Within r2SCAN+U and HSE06, Ti₂VO₆ (Pnnm, #58) is found to have a wavenumber of the highest-lying longitudinal polar phonon of 854 1/cm.
BiFeF₆ (R3̄, #148) was studied in r2SCAN+U and HSE06, where its wavenumber of the highest-lying longitudinal polar phonon equals 588 1/cm.
Within r²SCAN, Li₄Al₃Ge₃O₁₂Cl (P4̄3n, #218) is found to have a wavenumber of the highest-lying longitudinal polar phonon of 908 1/cm.
Within r2SCAN and r2SCAN+rVV10, K2AuSb (Cmcm) is found to have a wavenumber of the highest-lying longitudinal polar phonon of 191 1/cm.
Within r2SCAN and r2SCAN+rVV10, NH₄BeF₃ (P2₁/c, #14) (remark: has imaginary modes) is found to have a wavenumber of the highest-lying longitudinal polar phonon of 3519 1/cm.
Within r²SCAN, 4H-SiC (P6₃mc, #186) is found to have a wavenumber of the highest-lying longitudinal polar phonon of 978 1/cm. Experimentally, SiC (3C, F-43m) has a zone-centre LO phonon of 972.9 cm⁻¹ (strain-free, Raman scattering).
K₃Co₂F₇ (C2, #5) was studied in r2SCAN+U and HSE06, where its wavenumber of the highest-lying longitudinal polar phonon equals 515 1/cm.
Cu₂SnF₈ (C2/m, #12) was studied in r2SCAN and HSE06, where its wavenumber of the highest-lying longitudinal polar phonon equals 655 1/cm.
Within r2SCAN and HSE06, cubic perovskite RbPdF₃ is found to have a wavenumber of the highest-lying longitudinal polar phonon of 504 1/cm.
AgPtF₅ (C2/c, #15) was studied in r²SCAN, where its wavenumber of the highest-lying longitudinal polar phonon equals 601 1/cm.
Within r²SCAN, Na₂Cd(SO₄)₂ (C2/c, #15) is found to have a wavenumber of the highest-lying longitudinal polar phonon of 1215 1/cm.
Within r²SCAN, CaCu₂S₂ (P3̄m1, #164) is found to have a wavenumber of the highest-lying longitudinal polar phonon of 328 1/cm.
Within r2SCAN and HSE06, double perovskite Sr₂CuWO₆ is found to have a wavenumber of the highest-lying longitudinal polar phonon of 789 1/cm.
Within r2SCAN+U and HSE06, KV(HPO₃)₂ (Cmc2₁, #36) is found to have a wavenumber of the highest-lying longitudinal polar phonon of 2557 1/cm.
BaSi₂O₂N₂ (Pbcn, #60) was studied in r²SCAN (remark: has imaginary modes), where its wavenumber of the highest-lying longitudinal polar phonon equals 1087 1/cm.
AgScZrSe₄ (Imma, #74) was studied in r2SCAN and r2SCAN+rVV10, where its wavenumber of the highest-lying longitudinal polar phonon equals 288 1/cm.
Within r²SCAN, CsH₂AsO₄ (Fdd2, #43) is found to have a wavenumber of the highest-lying longitudinal polar phonon of 2663 1/cm.
Within r²SCAN, BaGaH₅ (P2₁, #4) is found to have a wavenumber of the highest-lying longitudinal polar phonon of 2013 1/cm.
Tl₂MnF₅·H₂O (Cmcm, #63) was studied in r2SCAN+U+rVV10 and HSE06, where its wavenumber of the highest-lying longitudinal polar phonon equals 3527 1/cm.
Sc₇V₉O₂₄ (P1, #1) was studied in r2SCAN+U and HSE06, where its wavenumber of the highest-lying longitudinal polar phonon equals 738 1/cm.
LaBiS₃ (P2₁/m, #11) was studied in r2SCAN and r2SCAN+rVV10, where its wavenumber of the highest-lying longitudinal polar phonon equals 349 1/cm.
Within r²SCAN, MgCdO₂ (Cm, #8) is found to have a wavenumber of the highest-lying longitudinal polar phonon of 630 1/cm.
CaO₂ (Pna2₁, #33) was studied in r²SCAN, where its wavenumber of the highest-lying longitudinal polar phonon equals 888 1/cm.
Within r2SCAN and HSE06, BaCu(SeO4)2 (P-1) is found to have a wavenumber of the highest-lying longitudinal polar phonon of 928 1/cm.